According to LAK on r2SCAN geometries, an In atom (bonded to 6 O; to 5 O without the defect; 2.83 Å from the defect) at interstitial H (charge -1; as a hydroxyl; nearest metals In at 2.7 Å, In at 2.8 Å, In at 2.8 Å, Ga at 2.8 Å and Ga at 2.9 Å) in low-density a-InGaZnO₄ model with ρ = 4.75 g·cm⁻³ (remark: such values missed their lab check, which had only other elements; a learned potential made the glass; it may ionize in a larger cell; metals trap two of the electrons, and in HSE06 such forms are almost never as stable as charge +1; includes a lasting rearrangement of the glass) has a ¹¹⁵In nuclear quadrupole coupling constant (C_Q) of 271 MHz.